Cu (Fm-3m), (100) cleavage with H occupying interstitial sites on the fracture plane, H areal density 3.92 nm⁻², i.e. 1 per 4 in-plane primitive cells, uncharged cell, interlayer spacing 1.79 Å at the cut; RPBE on rescaled r2SCAN geometries (remark: not checked against measurements); change in rigid work of separation per H atom relative to the pure crystal: -0.42 eV; rigid-block cohesive strength estimated at the separation of maximum traction in r2SCAN: 16.6 GPa; peak traction change Δσ_max/σ_max,0 relative to the pure crystal (estimated at the r²SCAN peak opening): -9.0 %
Si3N4 (P63/m), cleavage through a sheet of interstitial H in the (10-10) plane, β-Si3N4-type structure, 4.53 H per nm² or 1 per primitive cell of the plane, neutral cell, cut between atomic planes 1.24 Å apart, with Si outermost on both sides; PBEsol on rescaled r2SCAN geometries (remark: not checked against measurements; may be of another magnetic state; the guest affects this cut only indirectly); change in rigid work of separation per H atom relative to the pure crystal: -0.03 eV; rigid-block cohesive strength estimated at the separation of maximum traction in r2SCAN: 53.8 GPa; peak traction change Δσ_max/σ_max,0 relative to the pure crystal (estimated at the r²SCAN peak opening): -0.1 %